Calculated properties

With r2SCAN+rVV10, we obtain for the cesium gold chloride Cs3AuCl2 (space group I4/mmm) a harmonic mean of the directional hole effective masses of 0.709 m₀.

Calculations on Na2TiTeO6 (space group Fm-3m) with DFT-LDA (remark: doubtful) yield a harmonic mean of the directional hole effective masses of 1.343 m₀.

With r2SCAN+rVV10, we obtain for the lithium iron zirconium oxide LiFeZr2O6 (space group R3) (remark: doubtful) a harmonic mean of the directional hole effective masses of 2.914 m₀.

With HLE17, we obtain for InGaS2Se (space group Cm) a harmonic mean of the directional hole effective masses of 1.169 m₀.

With DFT (PBEsol), we obtain for Na3TaS4 (space group P-43m) (remark: doubtful) a harmonic mean of the directional hole effective masses of 4.311 m₀.

Calculations on Zr2TeSe3Cl4 (space group Cm) with r2SCAN+D3(BJ) yield a harmonic mean of the directional hole effective masses of 1.075 m₀, a Γ-point frequency of the computational cell's topmost phonon branch of 313.4 cm-1 and a mixing energy relative to ZrSe2Cl2 and ZrTe2Cl2 in the C2/m structure of -8.373 meV per atom.

With rVV10, we obtain for La4SeS3At4 (space group Cm) a harmonic mean of the directional hole effective masses of 0.588 m₀, a Hill shear modulus of 10.72 GPa, a modulus of elasticity (Hill average) of 28.43 GPa, a Γ-point frequency of the computational cell's topmost phonon branch of 260.8 cm-1, a mixing energy relative to LaSAt and LaSeAt in the R-3m structure of 5.319 meV per atom and a polycrystalline Poisson's ratio ν (Hill average) of 0.326.

With TASK, we obtain for BaPbC4N4S4 (space group C2) (remark: doubtful) a harmonic mean of the directional hole effective masses of 2.049 m₀.

With r2SCAN meta-GGA, we obtain for TlHSiF6 (space group P1) (remark: doubtful) a harmonic mean of the directional hole effective masses of 2.771 m₀.

With r2SCAN meta-GGA, we obtain for the cesium silver chloride Cs2AgCl (space group P4/mmm) a harmonic mean of the directional hole effective masses of 0.369 m₀.

Calculations on the cadmium zinc sulfide Cd3Zn4S7 (space group R3m) with DFT (PBEsol) yield a harmonic mean of the directional hole effective masses of 0.450 m₀, a Hill shear modulus of 24.66 GPa, a modulus of elasticity (Hill average) of 66.11 GPa, a C11 of 105.1 GPa and a C12 of 49.08 GPa.

Calculations on the calcium niobium nitride Ca3NbN3 (space group Cmcm) with SCAN (remark: doubtful) yield a harmonic mean of the directional hole effective masses of 0.484 m₀.

Calculations on SrSnS2 (space group R-3m) with LDA (VWN) yield a harmonic mean of the directional hole effective masses of 0.350 m₀.

Calculations on InGaSSe (space group P63mc) with rVV10 (remark: doubtful: the gap is so narrow that the bands may be inverted) yield a harmonic mean of the directional hole effective masses of 0.226 m₀.

With OFR2, we obtain for MgCd2ZnS4 (space group P3m1) a harmonic mean of the directional hole effective masses of 0.521 m₀.

With TM, we obtain for Fr2K4I4BrCl (space group Cm) (remark: doubtful) a harmonic mean of the directional hole effective masses of 1.732 m₀.

Calculations on CaMg2Sb2 (space group P-3m1) (+3% biaxial strain in the (0001) plane, other dimensions held) with DFT-LDA yield a harmonic mean of the directional hole effective masses of 0.186 m₀.

Calculations on the gallium rhodium fluoride GaRhF6 (space group R-3) with WC (remark: doubtful) yield a harmonic mean of the directional hole effective masses of 6.350 m₀.

With DFT (PBEsol), we obtain for Li2TlI3 (space group P-4m2) a harmonic mean of the directional hole effective masses of 0.825 m₀, a Hill shear modulus of 5.95 GPa, a modulus of elasticity (Hill average) of 16.10 GPa, a C11 of 31.02 GPa and a C12 of 9.56 GPa.

Calculations on BeSiSb2 (space group I-42d) with DFT-LDA yield a harmonic mean of the directional hole effective masses of 0.174 m₀, a Hill shear modulus of 43.55 GPa, a modulus of elasticity (Hill average) of 107.1 GPa, a C11 of 108.5 GPa and a C12 of 45.70 GPa.

Calculations on Li3Cl2At (space group Imm2) with MN15-L (remark: doubtful) yield a harmonic mean of the directional hole effective masses of 0.869 m₀.

With LAK, we obtain for RaGa2Br6 (space group R3) a harmonic mean of the directional hole effective masses of 2.350 m₀.

With DFT (PBEsol), we obtain for the yttrium scandium tungsten oxide Y4Sc2WO12 (space group P1) (remark: doubtful) a harmonic mean of the directional hole effective masses of 2.689 m₀.

Calculations on BaSn2I6 (space group R-3m) with r2SCAN+rVV10 yield a harmonic mean of the directional hole effective masses of 1.504 m₀.

With r2SCAN meta-GGA, we obtain for Zn5NiO6 (space group C2/m) a harmonic mean of the directional hole effective masses of 1.044 m₀ and a maximum local spin moment of 1.659 μ_B.

Calculations on RbLi2InBr5Cl (space group P1) with DFT (PBEsol) (remark: doubtful) yield a harmonic mean of the directional hole effective masses of 1.345 m₀.

Calculations on the calcium zinc oxide Ca2Zn3O5 (space group R-3m) with BLYP (remark: doubtful) yield a harmonic mean of the directional hole effective masses of 0.949 m₀.

Calculations on C2FNO (space group P-1) with r2SCAN+D3(BJ) (remark: doubtful) yield a harmonic mean of the directional hole effective masses of 7.024 m₀.

With DFT (PBEsol), we obtain for Ca4Bi6O13 (space group Amm2) a harmonic mean of the directional hole effective masses of 1.125 m₀, a Hill shear modulus of 28.04 GPa, a modulus of elasticity (Hill average) of 73.53 GPa, a polycrystalline Poisson's ratio ν (Hill average) of 0.311 and a longitudinal sound speed in the polycrystalline material of 3.737 km/s.

Calculations on the scandium gallium aluminum nitride Sc2GaAl3N6 (space group P3m1) with r2SCAN+rVV10 yield a harmonic mean of the directional hole effective masses of 0.693 m₀.

Calculations on Li3POSe3 (space group Cm) with DFT-LDA yield a harmonic mean of the directional hole effective masses of 0.936 m₀.

Calculations on Mg5HgSe4Te2 (space group P3m1) with DFT (PBEsol) yield a harmonic mean of the directional hole effective masses of 0.339 m₀, a Hill shear modulus of 12.97 GPa, a modulus of elasticity (Hill average) of 35.38 GPa, a C11 of 62.30 GPa and a C12 of 36.67 GPa.